Q: What does r2SCAN give for P on the Ti site at the (113) twin boundary in C54 TiSi2 (areal solute density 1/0.72 nm⁻², indices referred to a cell with a < b < c) (remark: not checked against measurements; the fracture surfaces are metastable)?
A: The Rice-Wang change in the work of separation per solute atom (negative if embrittling) (solute left where the cleavage finds it) is -0.95 eV, the change in the work of separation per area (solute left where the cleavage finds it) is -0.21 J/m² and the free-surface segregation energy from a substitutional site in bulk TiSi2 (negative if bound) (solute left where the cleavage finds it) is -3.42 eV.

Task: estimate the ωB97M-V/C-PCM//B3LYP-D4 result for the bond-breaking attack of HF with HOAc on the Si–Si bond of the Si model cluster Si(SiH3)(OH)2-SiH3 in water (associative route in 1 M pre-associated etchant with 3 extra explicit solvent waters, an alternative to the lowest-lying route located) (remark: this method missed its lab check).
Answer: Gibbs energy barrier at 25 °C (largest rise from the reactants or any minimum reached first) 86.7 kJ/mol

Task: estimate the RPBE ΔSCF on r²SCAN+rVV10 geometries result for a C atom (in C4H9S; bonded to 2 H and 2 C; one of 2 alike) of reacted BuSH (split into C4H9S (on Ru) and H (on Ru)) on bare Ru(0001) slab (0.99 nm⁻² coverage) (remark: its lab check passed, but had no case like this; other products may be lower).
Answer: core-level C 1s binding energy (from the Fermi level, calibrated to one measured line) 284.50 eV

Task: estimate the CCSD(T)//ωB97X-D3(BJ) result for O⁺ fragment ion production via e⁻ + RhOF → RhF + O⁺ + 2e⁻ in the gas phase (remark: not checked against measurements; a large triples correction).
Answer: thermochemical threshold energy at 0 K 17.80 eV